Computed values

Task: estimate the rVV10 result for stannic sulfide (R-3m).
Answer: volume per atom 23.6 Å3/atom

Q: What does GFN1-xTB (tight binding) give for SnGe2C5 (R3m) (remark: without LO-TO splitting)?
A: The top zone-centre optical mode is 1081 1/cm.